Computed values

crystal; system; functional; remark; enthalpy at 298 K relative to the separated reactants [kJ/mol]
the product complex of the gas-phase ligand exchange GaF3 + Al(N(CH3)2)3 → Ga(N(CH3)2)F2 + Al(N(CH3)2)2F; singlet; PBE0-D3(BJ)//ωB97X-D3(BJ); not checked against measurements; -337.5
reactant complex of the gas-phase reaction Mo(MeCp)(CO)(NO) + C6H5OH → MoH(OC6H5)(MeCp)(CO)(NO); "singlet; second reactant: a molecular model of a phenolic hydroxyl; surface modeled: an oxidised carbon mask, or a resist"; ωB97M-V//ωB97X-D3(BJ); not checked against measurements; -108.5
entrance-channel complex of the gas-phase Ta(CH3)3Cl2 + N2H4 → Ta(NH2NH)(CH3)2Cl2 + CH4 protolysis; S = 0; r2SCAN-D4//ωB97X-D3(BJ); not checked against measurements; -53.1
the reactant complex of the gas-phase protolysis Ir(MeCp)(chd) + HBr → Ir(chd)Br + MeCpH; "singlet; MeCpH: 1-methylcyclopentadiene, chd: 1,3-cyclohexadiene"; ωB97M-V//ωB97X-D3(BJ); not checked against measurements; -25.8
product-side complex on the gas-phase ligand-exchange pathway from WH3Br2 + SiH4 to WH4Br + SiH3Br; doublet spin state; PW6B95-D3(BJ)//ωB97X-D3(BJ); "not checked against measurements; strong spin-orbit coupling is left out"; -23.3
the reactant complex of the gas-phase abstraction Mo(PhEt)2 + CH3 → Mo(cyclo[C(CH2CH2)CHCHCHCHCH])(PhEt) + CH4; "doublet; PhEt: ethylbenzene"; r2SCAN-D4//ωB97X-D3(BJ); not checked against measurements; -4.1
product-side complex on the gas-phase ligand-exchange pathway from In(CH3)3 + TiCl4 to In(CH3)2Cl + Ti(CH3)Cl3; S = 0; ωB97M-V//ωB97X-D3(BJ); not checked against measurements; -77.1
reactant complex of the gas-phase oxidative addition Ru(tmm)(CO)2 + Cl2 → Ru(tmm)Cl2(CO)2; "singlet; tmm: trimethylenemethane"; PW6B95-D3(BJ)//ωB97X-D3(BJ); not checked against measurements; -65.9